Calculated properties

CuAl2-type FeGe2, Au dopant on a Ge site, 1-in-16 replacement / PBEsol / DOS near EF (about ±0.4 eV) 0.545 states/eV per atom / near-EF spin polarization -26.05 % / maximum local spin moment 1.320 μB
Sr2RhCoSi2 (No. 115), Pb dopant on a Si site, 12.5% Pb doping / PBEsol / DOS near EF (about ±0.4 eV) 0.583 states/eV per atom
Ca2Au3InAl4 (No. 115) / HSE06 / DOS near EF (about ±0.4 eV) 0.355 states/eV per atom
Sr5InAl8 (R-3m) / PBEsol / DOS near EF (about ±0.4 eV) 0.467 states/eV per atom
Ca5AuZn4 (No. 123) / MVS / DOS near EF (about ±0.4 eV) 0.595 states/eV per atom
Ti3W3Al2C4 (P3m1), neutral C vacancy (site 4 of 4), 48-atom cell / PBEsol / DOS near EF (about ±0.4 eV) 0.491 states/eV per atom
MgZr6N (P-1), neutral Mg-on-Zr antisite (12-fold site), 24-atom cell / HSE06 / DOS near EF (about ±0.4 eV) 0.658 states/eV per atom
MgLa2CoC (No. 123), B dopant on a C site, 1-in-6 replacement / r2SCAN / DOS near EF (about ±0.4 eV) 0.634 states/eV per atom
Ba3SrPt2O9 (No. 164), Ca dopant on a Ba site (9-fold site), 1-in-6 replacement / PBEsol / DOS near EF (about ±0.4 eV) 0.644 states/eV per atom
Ta2NbO6 (No. 136) / OFR2 / DOS near EF (about ±0.4 eV) 0.298 states/eV per atom
Ca6O5F (C2/m), Cl substituting for O (site 3 of 3), 1 in 15 / PBEsol / DOS near EF (about ±0.4 eV) 0.225 states/eV per atom
NiAs-type AlAs (No. 194) / OFR2 / DOS near EF (about ±0.4 eV) 0.218 states/eV per atom
Sc2Hf2Co3 (No. 166), Zr dopant on a Sc site, 1-in-8 replacement / HSE06 / DOS near EF (about ±0.4 eV) 0.270 states/eV per atom
In5N3P2 (No. 160) / vdW-DF-cx / DOS near EF (about ±0.4 eV) 0.088 states/eV per atom
Hf3Ta4NbC8 (No. 8), N dopant on a C site (site 2 of 8), 1-in-24 replacement / HSE06 / DOS near EF (about ±0.4 eV) 0.230 states/eV per atom
Ba5Au2Ga (No. 69), Ag dopant on an Au site, 1-in-8 replacement / HSE06 / DOS near EF (about ±0.4 eV) 0.832 states/eV per atom